Calculated properties

Crystal & Space group & System & Method & Result \\
\hline
Mo3S7SeV & Cm & uniaxially strained by -3% along [001] & r²SCAN+D3(BJ) & length of lattice vector a 25.14 Å; b lattice parameter 3.212 Å; lattice constant c 5.359 Å; ρ 5.043 g/cc; mean NN distance 2.369 Å; shortest Se nearest-neighbour distance 2.497 Å \\
Al2AsInN2 & P3m1 & in the unit cell of GaAl2N2As & vdW-DF2 & D(E) averaged from about 0.4 eV below to about 0.4 eV above EF 0.222 states/eV per atom \\
PtS6VZr & P3m1 & - & sX-LDA & calculated E_gap 0.00 eV \\
Pt4S & P-421c & at 2.5 GPa & DFT-r2SCAN & D(E) averaged from about 0.2 eV below to about 0.2 eV above EF 0.470 states/eV per atom \\